Compound & System & Theory & Remark & ¹⁷⁷Hf principal hyperfine coupling constant (smallest in magnitude) [MHz] & ¹⁷⁷Hf principal hyperfine coupling constant (middle by magnitude) [MHz] & ¹⁷⁷Hf A-tensor eigenvalue of largest magnitude [MHz] \\
\hline
hafnon (HfSiO₄) & substitutional lanthanum impurity at the hafnium site, charge +1, spin 1, about C1 symmetry, nucleus: Hf with 8 O at 2.04 to 2.29 Å, 2.08 Å from the atom with the most spin, mean of 2 alike & HSE06 & the defect's images may have set the spin's place; the isotropic part lacks core polarization & -8.40 & -8.87 & -9.53 \\